Simulation summary

crystal	symmetry	system	functional	remark	smallest-magnitude principal component of the carbon-13 HFC tensor [MHz]	A(¹³C) principal value (second largest in magnitude) [MHz]	¹³C hyperfine principal value A_zz (largest in magnitude) [MHz]	core-polarization correction to the ¹³C Fermi-contact hyperfine coupling [MHz]
4H-CSi	-	Si-site Co, 4H polytype, charge 0, spin 1/2, on the hexagonal site of Si, about Cs symmetry, nucleus: C with 3 Si at 1.88 to 1.90 Å and 1 Co at 1.93 Å, 1.93 Å from the atom with the most spin	HSE	may be spin-contaminated	-24.0	-32.3	-76.6	21.3
cubic C	Fd-3m, No. 227	N-vacancy pair (N_C–V_C), charge -2, spin 1/2, about Cs symmetry, nucleus: C with 4 C at 1.53 to 1.55 Å, 2.45 Å from the atom with the most spin, mean of 2 alike, the lower in isotropic coupling's size of 2 such	HSE	-	18.3	18.5	26.1	-2.37